At the DFT-PBE level, divanadium pentasulfide (V2S5) (Cmmm) (at 0.5 GPa) shows a longest S–X distance (X = first-shell neighbor) of 2.421 Å and a volumetric strain of -0.693 %.

According to DFT (LDA), CuOSSr (Pm) (-3% uniaxial strain along [100]) has a longest S–X distance (X = first-shell neighbor) of 2.568 Å and an average transverse strain of 1.178 %.

At the DFT (r2SCAN) level, BeSTeZn (Cm) (-1.6% biaxial strain in the (001) plane) shows a longest S–X distance (X = first-shell neighbor) of 2.360 Å and a (001) out-of-plane strain of 1.270 %.

At the DFT-PBE level, S2WZr (Pmm2) (-2% uniaxial strain along [010]) shows a longest S–X distance (X = first-shell neighbor) of 2.578 Å and an average transverse strain of 0.718 %.

At the PBE+D3(BJ) level, Mo3S8Ta (Imm2) (-1% uniaxial strain along [001]) shows a longest S–X distance (X = first-shell neighbor) of 2.434 Å and an average transverse strain of 0.182 %.

At the DFT-PBEsol level, LiNa2S3 (Amm2) shows a longest S–X distance (X = first-shell neighbor) of 2.153 Å.

According to DFT-PBEsol, CdNb2S7Zn (C2) (-1.5% biaxial strain in the (001) plane) has a longest S–X distance (X = first-shell neighbor) of 2.582 Å and a (001) out-of-plane strain of 1.657 %.

According to PBE+D3(BJ), PtS4Zr (P2/m) (-1% uniaxial strain along [010]) has a longest S–X distance (X = first-shell neighbor) of 2.550 Å and an average transverse strain of 0.307 %.